Relaxed structures from a DFT study of interstitial H at the Cd core of the 30° Shockley partial in CdTe (F-43m)

They can include metastable forms and reference structures, such as a clean host or a free molecule. Learned potentials proposed many of the starting structures, and made any amorphous part.

The defect in the dipole's cell (Cd288HTe288, charge +1), relaxed in r2SCAN:
577
Lattice="24.8616 -22.7179 1.0841 23.4425 22.7179 -1.3517 0 0 18.5481" pbc="T T T"
Cd 33.179 11.877 -0.665
Te 19.813 7.053 -0.49
Te 27.886 7.091 -0.456
Cd 30.537 8.073 -0.528
Te 22.48 10.842 -0.485
Te 30.519 10.893 -0.549
Cd 17.091 11.735 -0.548
Cd 25.155 11.801 -0.487
Te 17.136 14.607 -0.54
Te 25.175 14.639 -0.458
Cd 19.833 15.551 -0.464
Cd 27.853 15.614 -0.503
Cd 27.946 4.264 -0.363
Cd 22.486 7.996 -0.45
Te 19.889 18.404 -0.38
Te 27.898 18.445 -0.418
Cd 22.591 19.372 -0.367
Te 30.844 -0.491 -0.146
Cd 17.445 0.369 -0.058
Cd 25.506 0.473 -0.144
Cd 33.427 0.551 -0.1
Te 20.349 -4.253 0.125
Cd 23.002 -3.311 0.057
Cd 31.053 -3.305 0.134
Te 17.763 -8.036 0.344
Cd 36.616 -7.386 0.348
Cd 15.042 -3.247 0.342
Cd 12.417 -7.073 0.615
Te 36.876 -4.418 0.624
Te 9.739 -8.03 0.733
Te 12.399 -4.28 0.69
Cd 39.6 -3.336 0.694
Cd 7.138 -3.281 0.849
Te 39.628 -0.479 0.921
Te 47.595 -0.501 0.859
Cd 44.959 0.476 0.924
Te 7.233 -0.45 0.964
Cd 4.6 0.499 1.089
Te 4.87 3.332 1.327
Cd 7.594 4.245 1.338
Cd 39.96 4.389 1.327
Te 7.651 7.101 1.442
Te 39.929 7.185 1.407
Cd 37.258 0.765 1.581
Te 13.117 3.173 1.616
Te 37.257 3.513 1.638
Cd 10.37 7.958 1.555
Cd 34.538 8.14 1.626
Te 34.533 10.945 1.643
Te 15.763 7.026 1.734
Cd 13.082 11.715 1.669
Cd 15.775 4.156 1.781
Te 31.9 7.126 1.785
Cd 18.441 7.963 1.821
Te 18.446 10.825 1.778
Te 26.504 10.866 1.831
Cd 21.128 11.768 1.831
Cd 29.172 11.839 1.774
Te 29.181 14.665 1.809
Te 21.263 3.299 1.932
Cd 31.926 4.313 1.87
Te 23.858 7.078 1.875
Cd 26.523 8.033 1.86
Te 21.16 14.619 1.856
Cd 23.846 15.58 1.865
Te 23.901 18.422 1.947
Cd 26.589 19.402 1.908
Cd 13.595 0.3 1.985
Te 29.307 3.302 1.962
Cd 23.923 4.241 1.965
Te 26.864 -0.493 2.183
Te 34.873 -0.482 2.183
Cd 21.502 0.472 2.168
Cd 29.496 0.483 2.178
Te 18.87 -0.489 2.255
Cd 24.405 -18.443 2.443
Te 24.371 -4.259 2.378
Te 32.477 -4.279 2.427
Cd 27.031 -3.325 2.37
Te 21.714 -19.416 2.514
Te 24.471 -15.607 2.528
Cd 27.159 -14.662 2.502
Te 27.172 -11.817 2.524
Cd 29.858 -10.898 2.543
Te 21.779 -8.029 2.541
Te 29.846 -8.042 2.494
Cd 24.447 -7.093 2.483
Cd 19.001 -3.311 2.45
Cd 19.178 -14.612 2.623
Te 35.244 -11.882 2.623
Cd 21.821 -10.855 2.568
Cd 32.529 -7.153 2.567
Te 16.367 -4.287 2.626
Cd 35.103 -3.3 2.627
Te 19.144 -11.798 2.666
Te 37.978 -8.115 2.715
Cd 16.419 -7.094 2.671
Cd 13.773 -10.845 2.848
Te 13.753 -8.039 2.915
Cd 40.681 -7.198 2.872
Te 40.786 -4.325 3.026
Cd 11.122 -3.279 3.035
Cd 8.412 -7.074 3.059
Te 8.439 -4.258 3.149
Cd 43.494 -3.366 3.056
Te 43.614 -0.517 3.236
Te 11.187 -0.476 3.326
Cd 8.578 0.531 3.264
Cd 41.017 0.531 3.261
Te 3.269 -0.475 3.401
Cd 0.627 0.483 3.455
Te 41.19 3.329 3.63
Te 8.947 3.341 3.664
Cd 38.591 8.127 3.74
Cd 11.717 4.164 3.865
Te 11.7 7.035 3.897
Te 35.904 7.217 3.933
Cd 35.857 4.428 3.971
Te 14.422 10.797 3.998
Cd 33.179 11.879 3.971
Te 17.209 3.276 4.143
Cd 14.402 7.917 4.057
Cd 30.538 8.071 4.106
Te 30.519 10.892 4.086
Cd 17.103 11.738 4.101
Te 17.141 14.604 4.116
Cd 27.854 15.617 4.134
Te 33.288 3.326 4.187
Cd 19.875 4.217 4.24
Te 19.816 7.065 4.154
Te 27.885 7.092 4.178
Cd 22.49 8.004 4.19
Te 22.48 10.848 4.154
Cd 25.156 11.804 4.151
Te 25.176 14.642 4.18
Cd 19.835 15.544 4.182
Te 27.899 18.448 4.217
Te 25.3 3.299 4.293
Cd 27.946 4.265 4.273
Te 19.919 18.395 4.288
Cd 22.612 19.374 4.284
Te 14.901 -0.507 4.495
Te 22.867 -0.483 4.496
Te 30.873 -0.51 4.492
Cd 25.508 0.472 4.491
Cd 33.472 0.53 4.513
Cd 17.52 0.466 4.576
Cd 28.411 -18.446 4.735
Te 28.412 -4.268 4.694
Cd 23.014 -3.311 4.694
Cd 31.079 -3.348 4.742
Te 25.71 -19.402 4.756
Cd 20.44 -18.426 4.844
Te 28.488 -15.6 4.817
Cd 31.189 -14.683 4.849
Cd 25.829 -10.876 4.842
Te 25.802 -8.036 4.804
Cd 28.476 -7.113 4.807
Te 20.364 -4.263 4.767
Te 20.472 -15.602 4.933
Cd 23.155 -14.646 4.852
Te 23.151 -11.814 4.883
Te 31.211 -11.825 4.862
Cd 33.912 -10.943 4.943
Te 33.914 -8.061 4.881
Cd 20.429 -7.085 4.864
Te 36.638 -4.225 4.866
Cd 15.023 -3.284 4.942
Cd 17.803 -10.856 4.994
Te 17.768 -8.043 4.984
Cd 36.59 -7.124 4.986
Te 15.122 -11.785 5.154
Cd 12.418 -7.083 5.25
Te 12.392 -4.28 5.349
Cd 39.348 -3.367 5.286
Te 9.737 -8.028 5.37
Cd 7.141 -3.286 5.479
Te 47.595 -0.5 5.501
Te 7.25 -0.453 5.589
Te 39.594 -0.496 5.55
Cd 44.957 0.474 5.568
Cd 4.615 0.501 5.725
Cd 12.49 0.295 5.826
Te 4.881 3.334 5.964
Cd 7.611 4.243 5.995
Cd 39.958 4.389 5.965
Te 39.93 7.185 6.045
Te 7.659 7.1 6.087
Cd 37.236 0.772 6.207
Te 13.034 3.161 6.183
Cd 10.382 7.945 6.237
Te 37.254 3.521 6.275
Cd 34.535 8.14 6.26
Te 34.532 10.945 6.278
Cd 13.065 11.77 6.288
Cd 15.744 4.057 6.443
Te 15.743 6.956 6.384
Te 31.899 7.121 6.418
Te 18.442 10.802 6.424
Cd 29.171 11.838 6.408
Te 29.179 14.663 6.445
Cd 31.927 4.306 6.496
Te 23.861 7.079 6.511
Cd 18.411 7.935 6.465
Cd 26.525 8.034 6.495
Te 26.504 10.866 6.467
Cd 21.122 11.755 6.475
Te 21.16 14.607 6.5
Cd 23.844 15.574 6.505
Te 21.269 3.298 6.573
Te 29.307 3.295 6.593
Cd 23.928 4.242 6.6
Te 23.911 18.416 6.597
Cd 26.598 19.4 6.552
Te 26.868 -0.491 6.817
Te 34.873 -0.503 6.822
Cd 21.51 0.47 6.8
Cd 29.509 0.473 6.796
Te 18.878 -0.482 6.886
Te 24.377 -4.257 7.017
Cd 27.039 -3.323 7.002
Cd 24.405 -18.442 7.081
Cd 27.158 -14.659 7.137
Te 29.847 -8.039 7.128
Cd 24.447 -7.091 7.119
Te 32.491 -4.269 7.064
Cd 35.174 -3.37 7.129
Cd 18.982 -3.308 7.065
Te 21.716 -19.418 7.155
Te 24.471 -15.607 7.164
Te 27.174 -11.816 7.159
Cd 21.822 -10.854 7.207
Cd 29.858 -10.893 7.174
Te 21.779 -8.029 7.183
Cd 32.528 -7.134 7.181
Cd 19.179 -14.612 7.261
Te 35.248 -11.889 7.272
Te 19.146 -11.798 7.306
Te 37.953 -8.066 7.306
Cd 16.418 -7.08 7.299
Te 16.351 -4.277 7.256
Cd 13.771 -10.842 7.483
Cd 40.651 -7.166 7.503
Te 13.755 -8.037 7.552
Te 40.71 -4.296 7.59
Cd 8.408 -7.075 7.699
Cd 43.428 -3.366 7.669
Cd 11.084 -3.218 7.666
Te 8.426 -4.261 7.788
Te 43.595 -0.518 7.868
Cd 8.646 0.425 7.904
Cd 40.991 0.521 7.878
Te 3.276 -0.476 8.033
Cd 0.632 0.482 8.091
Te 11.234 -0.487 8.159
Te 8.93 3.28 8.312
Te 41.186 3.32 8.264
Cd 38.59 8.13 8.374
Cd 11.704 4.021 8.524
Te 11.711 6.942 8.548
Cd 35.851 4.434 8.602
Te 35.902 7.223 8.569
Te 14.406 10.808 8.612
Cd 33.179 11.878 8.606
Cd 14.38 7.927 8.674
Cd 30.535 8.075 8.734
Te 30.518 10.895 8.72
Cd 17.09 11.746 8.729
Te 17.125 14.615 8.739
Te 17.201 3.222 8.79
Te 33.284 3.327 8.819
Te 19.815 7.051 8.787
Te 27.885 7.09 8.814
Cd 22.488 7.995 8.826
Te 22.483 10.84 8.793
Cd 25.158 11.8 8.789
Te 25.178 14.638 8.819
Cd 19.821 15.549 8.812
Cd 27.856 15.613 8.772
Te 25.299 3.3 8.929
Cd 19.85 4.199 8.871
Cd 27.945 4.262 8.901
Te 19.881 18.402 8.901
Te 27.904 18.444 8.861
Cd 22.582 19.372 8.912
Te 14.861 -0.557 8.958
Te 22.86 -0.481 9.134
Te 30.871 -0.508 9.126
Cd 25.503 0.473 9.12
Cd 33.474 0.527 9.118
Cd 17.446 0.367 9.217
Te 28.417 -4.267 9.327
Cd 22.995 -3.311 9.319
Te 25.712 -19.403 9.393
Cd 28.412 -18.447 9.367
Te 25.802 -8.037 9.439
Cd 28.474 -7.112 9.437
Te 20.344 -4.254 9.395
Cd 31.087 -3.345 9.363
Cd 20.434 -18.431 9.481
Te 28.485 -15.601 9.452
Cd 31.182 -14.676 9.481
Cd 23.155 -14.649 9.489
Te 23.153 -11.817 9.52
Te 31.209 -11.819 9.496
Cd 25.831 -10.877 9.478
Te 33.912 -8.044 9.506
Cd 20.423 -7.076 9.5
Te 36.637 -4.222 9.455
Te 20.472 -15.606 9.57
Cd 33.904 -10.917 9.57
Cd 17.8 -10.849 9.629
Te 17.762 -8.036 9.617
Cd 36.596 -7.114 9.6
Cd 15.041 -3.247 9.616
Te 15.121 -11.782 9.79
Cd 12.417 -7.073 9.887
Cd 39.342 -3.378 9.9
Te 9.739 -8.03 10.005
Te 12.399 -4.279 9.964
Cd 7.143 -3.281 10.125
Te 47.59 -0.501 10.133
Te 39.586 -0.502 10.184
Te 7.235 -0.449 10.239
Cd 44.95 0.47 10.195
Cd 4.603 0.5 10.365
Te 4.872 3.333 10.602
Cd 7.596 4.248 10.611
Cd 39.955 4.389 10.594
Te 7.654 7.104 10.715
Te 39.928 7.186 10.679
Cd 37.23 0.773 10.83
Cd 10.373 7.963 10.826
Te 13.118 3.173 10.89
Te 37.25 3.522 10.905
Cd 34.536 8.146 10.895
Te 34.532 10.95 10.916
Cd 13.07 11.769 10.917
Te 15.765 7.026 11.008
Cd 29.175 11.837 11.047
Cd 15.776 4.157 11.056
Cd 31.914 4.326 11.11
Te 31.896 7.137 11.051
Cd 18.442 7.966 11.096
Cd 26.526 8.032 11.132
Te 18.448 10.828 11.052
Te 26.507 10.865 11.106
Cd 21.13 11.768 11.106
Te 21.16 14.619 11.128
Te 29.184 14.663 11.084
Cd 23.845 15.579 11.138
Te 21.265 3.298 11.207
Te 29.302 3.299 11.227
Cd 23.925 4.239 11.238
Te 23.861 7.077 11.15
Te 23.9 18.42 11.221
Cd 26.588 19.402 11.184
Cd 13.597 0.3 11.26
Te 26.859 -0.488 11.448
Cd 21.503 0.471 11.44
Cd 29.496 0.477 11.417
Te 18.87 -0.489 11.53
Te 34.863 -0.495 11.454
Te 24.354 -4.263 11.643
Cd 27.006 -3.32 11.609
Cd 24.404 -18.444 11.717
Te 32.485 -4.264 11.705
Cd 35.173 -3.366 11.686
Cd 19.002 -3.311 11.724
Te 21.715 -19.421 11.79
Te 24.47 -15.609 11.802
Cd 27.159 -14.662 11.774
Te 27.173 -11.818 11.797
Cd 21.819 -10.857 11.84
Cd 29.859 -10.897 11.81
Te 21.776 -8.031 11.814
Te 29.841 -8.042 11.762
Cd 24.444 -7.095 11.753
Cd 32.519 -7.132 11.799
Cd 19.176 -14.612 11.895
Te 35.247 -11.878 11.89
Te 19.143 -11.798 11.939
Te 37.948 -8.062 11.933
Cd 16.419 -7.093 11.944
Te 16.367 -4.286 11.9
Cd 13.772 -10.843 12.121
Cd 40.649 -7.168 12.136
Te 13.753 -8.037 12.188
Te 40.691 -4.293 12.224
Cd 8.414 -7.074 12.334
Cd 43.417 -3.369 12.3
Cd 11.125 -3.279 12.31
Te 8.443 -4.258 12.425
Te 43.596 -0.521 12.503
Cd 8.58 0.532 12.538
Cd 40.999 0.529 12.487
Te 11.189 -0.475 12.602
Te 3.267 -0.475 12.674
Cd 0.623 0.481 12.727
Te 8.949 3.343 12.937
Te 41.183 3.324 12.896
Cd 38.593 8.133 13.01
Cd 11.719 4.167 13.139
Cd 35.858 4.444 13.229
Te 11.701 7.039 13.169
Te 35.903 7.232 13.206
Te 14.416 10.813 13.242
Cd 33.181 11.88 13.246
Cd 14.401 7.931 13.322
Te 17.212 3.277 13.418
Te 33.27 3.381 13.445
Te 19.818 7.065 13.427
Cd 30.539 8.072 13.379
Te 22.482 10.847 13.428
Te 30.521 10.893 13.361
Cd 17.098 11.75 13.367
Cd 25.159 11.803 13.425
Te 17.131 14.619 13.371
Cd 19.829 15.549 13.447
Cd 27.856 15.615 13.408
Cd 19.877 4.217 13.515
Cd 27.947 4.266 13.539
Te 27.887 7.093 13.452
Cd 22.493 8.003 13.465
Te 25.177 14.641 13.453
Te 19.888 18.402 13.527
Te 27.9 18.447 13.491
Cd 22.588 19.373 13.545
Te 25.302 3.299 13.567
Cd 33.429 0.595 13.693
Te 14.903 -0.506 13.771
Te 22.866 -0.483 13.77
Te 30.854 -0.503 13.753
Cd 25.507 0.472 13.759
Te 28.348 -4.28 13.949
Cd 30.989 -3.347 13.948
Cd 17.523 0.466 13.852
Te 25.71 -19.404 14.031
Cd 28.41 -18.448 14.009
Te 20.362 -4.263 14.041
Cd 23.012 -3.311 13.966
Cd 20.433 -18.429 14.113
Te 28.487 -15.603 14.091
Cd 23.152 -14.65 14.125
Cd 31.188 -14.687 14.122
Te 31.206 -11.828 14.134
Cd 25.824 -10.882 14.113
Te 33.9 -8.073 14.124
Te 25.793 -8.043 14.077
Cd 20.429 -7.085 14.138
Cd 28.468 -7.125 14.071
Te 36.648 -4.232 14.052
Te 20.468 -15.605 14.205
Te 23.146 -11.818 14.156
Cd 33.909 -10.96 14.21
Cd 36.57 -7.151 14.225
Cd 15.026 -3.283 14.218
Cd 17.804 -10.854 14.267
Te 17.769 -8.041 14.258
Te 15.123 -11.78 14.427
Cd 12.42 -7.082 14.525
Cd 39.362 -3.337 14.537
Te 9.739 -8.027 14.646
Te 12.395 -4.279 14.625
Cd 7.142 -3.286 14.753
Te 39.611 -0.484 14.822
Te 47.587 -0.501 14.771
Cd 44.949 0.473 14.829
Te 7.25 -0.453 14.862
Cd 4.614 0.5 14.998
Cd 12.492 0.296 15.101
Te 4.881 3.332 15.238
Cd 39.955 4.394 15.226
Cd 7.611 4.241 15.269
Te 39.929 7.189 15.315
Cd 37.254 0.789 15.412
Te 7.658 7.098 15.36
Te 13.034 3.163 15.457
Te 37.247 3.533 15.539
Cd 10.381 7.94 15.51
Cd 34.538 8.142 15.538
Cd 13.073 11.747 15.546
Te 15.741 6.963 15.649
Te 34.534 10.947 15.555
Cd 34.726 -3.129 15.68
Cd 15.744 4.062 15.714
Te 31.899 7.13 15.698
Cd 18.41 7.938 15.735
Te 18.438 10.806 15.688
Te 26.506 10.865 15.742
Cd 21.12 11.758 15.745
Cd 29.173 11.836 15.684
Te 29.179 14.661 15.72
Te 21.272 3.298 15.849
Cd 31.92 4.317 15.777
Te 23.863 7.079 15.787
Cd 26.528 8.033 15.771
Te 21.157 14.611 15.765
Cd 23.843 15.576 15.775
Cd 26.591 19.399 15.82
Te 29.303 3.304 15.869
Cd 23.931 4.242 15.876
Te 23.901 18.418 15.856
Cd 29.491 0.485 16.05
Te 26.86 -0.49 16.093
Te 34.822 -0.363 16.061
Cd 21.513 0.469 16.076
Te 18.881 -0.482 16.162
Te 24.368 -4.259 16.295
Te 32.337 -4.313 16.317
Cd 18.987 -3.308 16.343
Cd 27.026 -3.321 16.282
Te 21.711 -19.419 16.424
Cd 24.401 -18.445 16.353
Te 24.466 -15.61 16.438
Cd 27.155 -14.665 16.41
Te 27.166 -11.821 16.433
Cd 29.85 -10.904 16.446
Te 29.834 -8.048 16.402
Cd 32.529 -7.199 16.426
Cd 24.446 -7.093 16.395
Cd 19.179 -14.611 16.533
Te 35.247 -11.891 16.545
Cd 21.821 -10.855 16.481
Te 37.966 -8.076 16.543
Te 21.778 -8.029 16.458
Te 16.355 -4.276 16.531
Te 19.145 -11.798 16.579
Cd 16.42 -7.079 16.574
Cd 13.773 -10.841 16.758
Te 13.756 -8.036 16.828
Cd 40.67 -7.174 16.776
Te 40.715 -4.294 16.843
Cd 43.445 -3.364 16.93
Cd 11.085 -3.217 16.941
Cd 8.408 -7.075 16.974
Te 8.426 -4.261 17.062
Te 43.604 -0.517 17.143
Cd 41.014 0.543 17.146
Cd 8.645 0.424 17.177
Te 3.272 -0.477 17.304
Te 11.234 -0.487 17.433
Cd 0.628 0.48 17.361
Te 41.184 3.336 17.532
Te 8.93 3.279 17.586
Cd 38.593 8.129 17.649
H 36.328 -3.812 17.712
Cd 11.703 4.02 17.798
Te 11.709 6.942 17.823
Te 35.905 7.219 17.846
Cd 35.861 4.43 17.884
Cd 14.381 7.921 17.945
Te 14.404 10.805 17.883
Te 17.2 3.224 18.062
Te 33.285 3.341 18.102
Cd 19.849 4.201 18.143
Te 14.862 -0.557 18.232
Te 25.301 3.299 18.207
Te 22.863 -0.481 18.413
Cd 28.409 -18.451 18.64
Te 28.405 -4.27 18.608
Te 25.709 -19.405 18.665
Te 28.48 -15.605 18.726
Te 25.803 -8.037 18.715
Cd 28.476 -7.117 18.72
Cd 20.437 -18.426 18.752
Te 20.472 -15.602 18.844
Cd 31.178 -14.687 18.756
Cd 23.156 -14.648 18.763
Te 23.152 -11.816 18.795
Te 31.197 -11.829 18.771
Cd 25.83 -10.877 18.754
Cd 33.893 -10.948 18.846
Te 33.886 -8.064 18.785
Cd 20.424 -7.076 18.776
Cd 17.801 -10.849 18.904
Te 15.122 -11.783 19.065
